When Sn replacing Nb in niobium monosulfide (space group No. 156) (1-in-18 replacement) is calculated with r²SCAN+D3(BJ), the ΔE_sub is 3.84 eV. When Y replacing Hf in a sheet of Hf3S4Se2 (1-in-12 replacement) is calculated with PBEsol (remark: doubtful), the ΔE_sub is 0.08 eV. When C replacing O in La2Sc4Ge3O2 (space group No. 139) (1-in-6 replacement) is calculated with PBEsol (remark: doubtful: it relaxed to a cell whose proportions differ from the given one's by over 8%), the ΔE_sub is 5.67 eV. When Si replacing Au in blue gold (AuIn2) (1-in-8 replacement) is calculated with MS1 (remark: doubtful: it includes the strain energy of another functional's geometry), the ΔE_sub is 2.04 eV.